Task: estimate the r2SCAN+rVV10 result for nitrosonium hexafluorophosphate (space group P2_1).
Answer: formation enthalpy -2.14 eV atom⁻¹

Task: estimate the r²SCAN result for Sr6NdAl7O18 (space group R-3).
Answer: formation enthalpy -3.21 eV atom⁻¹

Q: What does HSEsol give for GaAl3Se4 (space group P3m1)?
A: The formation enthalpy is -0.80 eV atom⁻¹.

Task: estimate the r2SCAN+rVV10 result for Bi2Hg3O6 (space group R-3c).
Answer: formation enthalpy -0.74 eV atom⁻¹

Task: estimate the r²SCAN result for Ca2BiTaO6 (space group P21).
Answer: formation enthalpy -2.81 eV atom⁻¹

Task: estimate the revTPSS result for Na8CaPd (space group Cmcm).
Answer: formation enthalpy -0.09 eV atom⁻¹

Task: estimate the GGA-PBEsol result for BaInO (space group Pmma).
Answer: formation enthalpy -1.66 eV atom⁻¹

Task: estimate the r2SCAN+rVV10 result for Y5Si3 (space group P63/mcm).
Answer: formation enthalpy -0.80 eV atom⁻¹

Task: estimate the HSE06 result for ZnSi7P2 (space group P-4m2).
Answer: formation enthalpy -0.12 eV atom⁻¹

Task: estimate the r2SCAN+rVV10 result for Cs2TlSb3As4 (space group P2_12_12_1).
Answer: formation enthalpy -0.30 eV atom⁻¹

Q: What does r²SCAN give for FeCo3Ga4 (space group P4/mmm)?
A: The formation enthalpy is -0.14 eV atom⁻¹.

Task: estimate the r²SCAN result for ZnPtO2 (space group P42/mmc).
Answer: formation enthalpy -0.98 eV atom⁻¹